{"compound": "Co3Pd3HfGe4", "space_group": "Pm", "method": "WC", "remark": "doubtful: it includes the strain energy of another functional's geometry", "energy of mixing ΔE_mix (reference states: Co₆HfGe₄ and Pd₆HfGe₄, both in space group P6̄m2) [meV/atom]": 50.03}